First-principles data

Task: estimate the HSE06 (on a learned potential's structures, which DFT didn't relax again where its forces were small, with any size correction from that potential's own relaxations, and in HSE06's lattice) result for La4Ti3O8S4 (C2).
Answer: Em (Cu_i, lowest-barrier path, HSE06) 1.272 eV

Q: What does a search for hops corrected in HSE06 (with a learned potential, which alone relaxed some or all structures) give for Y3AlO6 (Cmc21)?
A: The Em (Cu_i, lowest-barrier path, HSE06) is 0.582 eV.

Q: What does a search for hops corrected in HSE06 (with a learned potential, which alone relaxed some or all structures) give for Mn2VSbO6 (P21/c)?
A: The Em (Cu_i, lowest-barrier path, HSE06) is 0.699 eV.

Task: estimate the HSE06 (on a learned potential's structures, which DFT didn't relax again where its forces were small, with any size correction from that potential's own relaxations, and in HSE06's lattice) result for zircon-type ScVO₄.
Answer: Em (Cu_i, lowest-barrier path, HSE06) 0.012 eV

Task: estimate the a search for hops corrected in HSE06 (with a learned potential, which alone relaxed some or all structures) result for calcio-olivine (Ca₂SiO₄).
Answer: Em (Cu_i, lowest-barrier path, HSE06) 0.229 eV

Q: What does HSE06 (on a learned potential's structures, which DFT didn't relax again where its forces were small, with any size correction from that potential's own relaxations, and in HSE06's lattice) give for rhombohedral BiAlO₃ (No. 161) (ion: Cu, by: interstitial, directions: 1)?
A: The Em (Cu_i, lowest-barrier path, HSE06) is 1.349 eV.

Task: estimate the HSE06 (on a learned potential's structures, which DFT didn't relax again where its forces were small, with any size correction from that potential's own relaxations, and in HSE06's lattice) result for CaO.
Answer: Em (Cu_i, lowest-barrier path, HSE06) 0.13 eV

Q: What does HSE06 (on a learned potential's structures, which DFT didn't relax again where its forces were small, with any size correction from that potential's own relaxations, and in HSE06's lattice) give for ZrSnO4 (P2/c) (ion: Cu, by: interstitial, directions: 1)?
A: The Em (Cu_i, lowest-barrier path, HSE06) is 0.394 eV.

Task: estimate the HSE06 (on a learned potential's structures, which DFT didn't relax again where its forces were small, with any size correction from that potential's own relaxations, and in HSE06's lattice) result for V₂SiO₅ (No. 2) (ion: Cu, by: interstitial, directions: 1).
Answer: Em (Cu_i, lowest-barrier path, HSE06) 1.158 eV

Task: estimate the a search for hops corrected in HSE06 (with a learned potential, which alone relaxed some or all structures) result for Gd₂Sn₂O₇ (No. 227) (ion: Cu, by: interstitial, directions: 1).
Answer: Em (Cu_i, lowest-barrier path, HSE06) 1.524 eV

Task: estimate the a search for hops corrected in HSE06 (with a learned potential, which alone relaxed some or all structures) result for LaVO4 (P21/c).
Answer: Em (Cu_i, lowest-barrier path, HSE06) 1.184 eV

Q: What does HSE06 (on a learned potential's structures, which DFT didn't relax again where its forces were small, with any size correction from that potential's own relaxations, and in HSE06's lattice) give for K2Ti4O9 (C2/m)?
A: The Em (Cu_i, lowest-barrier path, HSE06) is 0.632 eV.

Task: estimate the HSE06 (on a learned potential's structures, which DFT didn't relax again where its forces were small, with any size correction from that potential's own relaxations, and in HSE06's lattice) result for YMn₂O₅ (No. 55).
Answer: Em (Cu_i, lowest-barrier path, HSE06) 1.386 eV

Task: estimate the a search for hops corrected in HSE06 (with a learned potential, which alone relaxed some or all structures) result for pyrochlore Ca₂Nb₂O₇.
Answer: Em (Cu_i, lowest-barrier path, HSE06) 1.827 eV

Q: What does a search for hops corrected in HSE06 (with a learned potential, which alone relaxed some or all structures) give for K₄Hf₅O₁₂ (No. 164)?
A: The Em (Cu_i, lowest-barrier path, HSE06) is 1.313 eV.

Task: estimate the HSE06 (on a learned potential's structures, which DFT didn't relax again where its forces were small, with any size correction from that potential's own relaxations, and in HSE06's lattice) result for Ba₃Nb₄O₁₂ (No. 123) (ion: Cu, by: interstitial, directions: 1) (remark: here with no correction for the supercell's size).
Answer: Em (Cu_i, lowest-barrier path, HSE06) 0.271 eV

Task: estimate the a search for hops corrected in HSE06 (with a learned potential, which alone relaxed some or all structures) result for Bi₂MgMnO₆ (No. 14) (ion: Cu, by: interstitial, directions: 1) (remark: here with no correction for the supercell's size).
Answer: Em (Cu_i, lowest-barrier path, HSE06) 1.128 eV

Q: What does HSE06 (on a learned potential's structures, which DFT didn't relax again where its forces were small, with any size correction from that potential's own relaxations, and in HSE06's lattice) give for α-Ga₄GeO₈ (No. 12)?
A: The Em (Cu_i, lowest-barrier path, HSE06) is 0.106 eV.

Q: What does a search for hops corrected in HSE06 (with a learned potential, which alone relaxed some or all structures) give for GeSiO4 (I-4)?
A: The Em (Cu_i, lowest-barrier path, HSE06) is 0.258 eV.

Q: What does a search for hops corrected in HSE06 (with a learned potential, which alone relaxed some or all structures) give for ZrSnO₃ (No. 148)?
A: The Em (Cu_i, lowest-barrier path, HSE06) is 0.931 eV.

Task: estimate the HSE06 (on a learned potential's structures, which DFT didn't relax again where its forces were small, with any size correction from that potential's own relaxations, and in HSE06's lattice) result for NiGa₂O₄ (No. 74).
Answer: Em (Cu_i, lowest-barrier path, HSE06) 0.561 eV

Task: estimate the a search for hops corrected in HSE06 (with a learned potential, which alone relaxed some or all structures) result for Bi₂Mg₄O₉ (No. 165) (ion: Cu, by: interstitial, directions: 1).
Answer: Em (Cu_i, lowest-barrier path, HSE06) 1.031 eV

Task: estimate the a search for hops corrected in HSE06 (with a learned potential, which alone relaxed some or all structures) result for Ba2PbO3 (P-1) (ion: Cu, by: interstitial, directions: 1).
Answer: Em (Cu_i, lowest-barrier path, HSE06) 1.476 eV

Q: What does a search for hops corrected in HSE06 (with a learned potential, which alone relaxed some or all structures) give for RaSi₄O₉ (No. 150)?
A: The Em (Cu_i, lowest-barrier path, HSE06) is 1.531 eV.

Q: What does a search for hops corrected in HSE06 (with a learned potential, which alone relaxed some or all structures) give for PX-phase PbTiO₃ (remark: here with no correction for the supercell's size)?
A: The Em (Cu_i, lowest-barrier path, HSE06) is 0.451 eV.

Task: estimate the HSE06 (on a learned potential's structures, which DFT didn't relax again where its forces were small, with any size correction from that potential's own relaxations, and in HSE06's lattice) result for Ni2SiO4 (Fd-3m).
Answer: Em (Cu_i, lowest-barrier path, HSE06) 0.144 eV

Task: estimate the HSE06 (on a learned potential's structures, which DFT didn't relax again where its forces were small, with any size correction from that potential's own relaxations, and in HSE06's lattice) result for ScSbO4 (C2/c).
Answer: Em (Cu_i, lowest-barrier path, HSE06) 1.25 eV

Task: estimate the HSE06 (on a learned potential's structures, which DFT didn't relax again where its forces were small, with any size correction from that potential's own relaxations, and in HSE06's lattice) result for hexagonal GdInO₃.
Answer: Em (Cu_i, lowest-barrier path, HSE06) 0.589 eV

Q: What does a search for hops corrected in HSE06 (with a learned potential, which alone relaxed some or all structures) give for Y₂Ge₂O₇ (No. 12) (remark: here with no correction for the supercell's size)?
A: The Em (Cu_i, lowest-barrier path, HSE06) is 0.381 eV.

Task: estimate the a search for hops corrected in HSE06 (with a learned potential, which alone relaxed some or all structures) result for clinopyroxene MgGeO₃ (No. 15) (ion: Cu, by: interstitial, directions: 1) (remark: here with no correction for the supercell's size).
Answer: Em (Cu_i, lowest-barrier path, HSE06) 1.346 eV

Q: What does HSE06 (on a learned potential's structures, which DFT didn't relax again where its forces were small, with any size correction from that potential's own relaxations, and in HSE06's lattice) give for NaGeTaO₅ (No. 15)?
A: The Em (Cu_i, lowest-barrier path, HSE06) is 0.276 eV.

Task: estimate the a search for hops corrected in HSE06 (with a learned potential, which alone relaxed some or all structures) result for SrTi(BO₃)₂ (No. 148).
Answer: Em (Cu_i, lowest-barrier path, HSE06) 0.06 eV